According to DFT-PBE, the (100) Ga2PAs surface [C2/m, No. 12] (19.7 Å thick film) has a surface energy per unit area of 0.92 J m⁻². According to DFT-PBE, the (010) NiCoGeSi surface [Pmn21, No. 31] (10.5 Å thick film) (remark: doubtful: it includes the strain energy of another functional's geometry) has a surface energy per unit area of 1.99 J m⁻². At the DFT (r2SCAN) level, the (11-20) BiIn2 surface [P-6m2, No. 187] (13.6 Å thick film) (remark: doubtful: it includes the strain energy of another functional's geometry) shows a surface energy per unit area of 0.28 J m⁻². According to PBE+D4, the (10-10) wurtzite CdSe surface (11.2 Å thick film) has a surface energy per unit area of 0.40 J m⁻². At the DFT-PBE level, the (11-20) Ti2CN surface [R-3m, No. 166] (6.1 Å thick film) shows a surface energy per unit area of 3.09 J m⁻². At the rSCAN level, the (100) surface of alpha-cristobalite GeO2 [P41212] (9.9 Å film) (remark: doubtful: it includes the strain energy of another functional's geometry) shows a surface energy per unit area of 0.54 J m⁻². According to DFT (r2SCAN), the (100) BiSrO2Cl surface [Cmcm, No. 63] (8.5 Å thick film) has a surface energy per unit area of 1.02 J m⁻². According to SevenNet-0 (machine-learned potential), the (110) Al4Co3Ru surface [P4/mmm, No. 123] (8.1 Å thick film) has a surface energy per unit area of 2.19 J m⁻². At the PET-MAD-S 1.6 (machine-learned potential) level, the (100) W2NbSi6 surface [C2/m, No. 12] (4.0 Å thick film) shows a surface energy per unit area of 1.83 J m⁻². According to DFT-PBE, the (100) PbZnCu2S4 surface [I-4, No. 82] (5.5 Å thick film) has a surface energy per unit area of 0.37 J m⁻². According to optB86b-vdW, the (111) fluorite-type CoSi2 surface [Fm-3m, No. 225] (9.2 Å thick film) (remark: doubtful: it includes the strain energy of another functional's geometry) has a surface energy per unit area of 1.80 J m⁻². At the DFT (LDA) level, the (010) surface plane of thenardite (Na2SO4) [Fddd, No. 70] (11.9 Å thick film) shows a surface energy per unit area of 0.54 J m⁻². At the EAM (force field) level, the (110) surface of AlCu [P4/mmm] (4.0 Å film) shows a surface energy per unit area of 1.32 J m⁻². At the RPBE level, the (100) CoW2B2 surface [Immm, No. 71] (6.3 Å thick film) (remark: doubtful: it includes the strain energy of another functional's geometry) shows a surface energy per unit area of 3.75 J m⁻². At the DFT-PBEsol level, the (100) CrCS surface [Pmn21, No. 31] (4.3 Å thick film) (remark: doubtful) shows a surface energy per unit area of 1.10 J m⁻². At the PET-OMat-S (machine-learned potential) level, the (100) ZrHf3N4 surface [Imm2, No. 44] (6.2 Å thick film) shows a surface energy per unit area of 1.88 J m⁻². At the DFT-PBEsol level, the (010) TiHfO4 surface [P21212, No. 18] (10.1 Å thick film) shows a surface energy per unit area of 1.29 J m⁻². At the PET-OMat-S (machine-learned potential) level, the (100) CuBiSeO surface [P4/nmm, No. 129] (5.8 Å thick film) shows a surface energy per unit area of 0.47 J m⁻². According to DFT (r2SCAN), the (110) surface of Li2AuGa [F-43m] (10.9 Å film) has a surface energy per unit area of 0.90 J m⁻². According to DFT-PBEsol, the (11-20) ZrHfCN surface [R3m, No. 160] (4.9 Å thick film) has a surface energy per unit area of 3.50 J m⁻². According to DFT-PBEsol, the (001) surface of NiSeS [P21/c] (5.7 Å film) has a surface energy per unit area of 0.36 J m⁻². At the DFT-PBEsol level, the (0001) AgLi2P surface [P63/mmc, No. 194] (19.0 Å thick film) shows a surface energy per unit area of 0.49 J m⁻². At the MACE-MPA-0 (machine-learned potential) level, the (110) surface of RuO2 [I41/amd] (4.0 Å film) shows a surface energy per unit area of 1.41 J m⁻². At the DFT-PBE level, the (11-20) PbCd surface [P-6m2, No. 187] (5.1 Å thick film) (remark: doubtful: it includes the strain energy of another functional's geometry) shows a surface energy per unit area of 0.28 J m⁻².